Computed values

Crystal, Space group, System, Functional, Remark, Result
gas-phase reaction Al(CH3CH(CH2)CH3)2(Me-amd) → Al(CH3CH(CH2)CH3)(Me-amd) + CH3CH(CH2)CH3, -, "Me-amd: N,N'-dimethylacetamidinate", RPBE//PBE0-D3(BJ), not checked against measurements, reaction enthalpy at 298 K 268.3 kJ/mol
"chlorinated rutile TiO2(110), with 2.6 terminal Cl and 2.6 bridging Cl per nm²", -, surface O atom (bonded to 3 Ti; 2.4 Å below the surface's top heavy atom; one of 12 alike), r2SCAN on r2SCAN+rVV10 geometries, -, "atoms-in-molecules (AIM) charge on O in the ground state -1.18 e; final-state partial charge on O from Bader analysis, including the charge of the core hole -0.77 e; range of initial-state O 1s core-level shifts among like atoms (max − min) 0.07 eV"
tetragonal (P42/nmc) ZrO2 with Er on 18.8% of the cation sites and compensating vacancies on 4.69% of the O sites, -, "stress-free, one quasi-random Zr26Er6O61 cell", r2SCAN+rVV10, this method missed its lab check; the polar phase is strongly distorted; a more distorted form of the stress-free polar phase is lower; nearer to cubic than to tetragonal, ΔE vs. Pca2_1 -72.6 meV per formula unit
In2RuLi, "Fm-3m, No. 225", "(110) single crystal, transport along [1-10], fully diffuse surface scattering (p = 0)", r2SCAN + a Boltzmann size-effect model, not checked against measurements; its bulk resistivity comes from a calculation that missed its lab check, "ρ(295 K) of a square wire, w = h = 5 nm 29.9 uOhm cm; ρ(295 K) of a square wire, w = h = 10 nm 20.5 uOhm cm; ρ(295 K) of a square wire, w = h = 20 nm 15.7 uOhm cm"